First-principles data

orthorhombic PtSrGe2 [Immm] / r²SCAN / net spin moment 0.00 μB/atom
Co5Si2B [I4/mcm] / r²SCAN / net spin moment 0.65 μB/atom
rhombohedral NiZnF6 [R-3] / r²SCAN+rVV10 / net spin moment 0.00 μB/atom
cubic Rb3SbO3 [P213] / r²SCAN+rVV10 / net spin moment 0.00 μB/atom
cubic Zn2Ti3O [P4132] / r²SCAN+rVV10 (remark: the magnetic order is undecided) / net spin moment 0.24 μB/atom
orthorhombic Ga4CaSrO8 [Imm2] / r²SCAN / net spin moment 0.00 μB/atom
orthorhombic In2NiBa [Cmcm] / r²SCAN / net spin moment 0.00 μB/atom
Ta3SiC2 [P63/mmc] / r²SCAN / net spin moment 0.00 μB/atom
NdMgGa [P-62m] / r²SCAN (remark: 4f moments left out) / net spin moment 0.00 μB/atom
Ba2InSbSe5 [Cmc21] / HSE06 / net spin moment 0.00 μB/atom
Ag2BeSiSe4 [I-4] / r²SCAN / net spin moment 0.00 μB/atom
antiperovskite La3AlN [Pm-3m] / r²SCAN / net spin moment 0.00 μB/atom